First-principles data

At the vdW-DF-cx level, monoclinic Mo4STe7 (Cm, #8) shows an electron effective mass m* of 0.65 m0. At the PBE+D3(BJ) level, monoclinic AlGa3O6 (Cm, #8) (-1% biaxial strain parallel to (010)) shows an electron effective mass m* of 0.28 m0. At the PBEsol level, TiO2 (P3221) (+1.2% biaxial strain in the (11-20) plane) shows an electron effective mass m* of 1.15 m0. When unstrained TiO2 (anatase, I41/amd) is measured, the electron mass is 1 m_e (single crystal). According to PBEsol, Cu2AlGaO4 (P-3m1) has an electron effective mass m* of 0.52 m0. At the PBEsol level, BiS2 (C2/m) shows an electron effective mass m* of 0.35 m0. At the PBE level, rhombohedral Ag2TaNbO6 (R3, #146) shows an electron effective mass m* of 0.88 m0. According to LDA, rhombohedral Rb2LiLuCl6 (R-3m, #166) (lattice parameters set to Cs2LiLuCl6 values) has an electron effective mass m* of 0.60 m0. According to non-SCC DFTB+LJ (tight binding), h-boron nitride (P6_3/mmc, #194) (uniaxial strain ∥ [0001]: +3%, transverse dimensions constant) has an electron effective mass m* of 0.60 m0. At the PBEsol level, hexagonal silica (SiO2) (P6_422, #181) ((11-20) plane strained biaxially by -3.6%, remaining dimensions unchanged) shows an electron effective mass m* of 0.53 m0. Measurements on SiO2 (amorphous) find an electron mass of 0.5 m_e (film, tunnelling effective mass, thermally grown thin oxide, Fowler-Nordheim tunnelling). At the r²SCAN level, CsAuC2N2 (R-3) shows an electron effective mass m* of 0.75 m0. At the r²SCAN level, Al3As2Sb (P3m1) shows an electron effective mass m* of 0.34 m0. According to GLLB-SC, monoclinic ScAl3N4 (Cm, #8) has an electron effective mass m* of 0.34 m0. According to LDA, orthorhombic potassium triselenide (K2Se3) (Cmc2_1, #36) has an electron effective mass m* of 0.59 m0. According to LDA, monoclinic NaLaZr2O6 (Cm, #8) (remark: doubtful) has an electron effective mass m* of 0.75 m0. According to GFN1-xTB (tight binding), trigonal Mo2SeS3 (P3m1, #156) ((0001) plane strained biaxially by +1.6%, remaining dimensions unchanged) (remark: doubtful: it relaxed to a cell whose proportions differ from the given one's by over 8%) has an electron effective mass m* of 0.79 m0. According to PBEsol, trigonal ScYN2 (P3m1, #156) has an electron effective mass m* of 0.68 m0.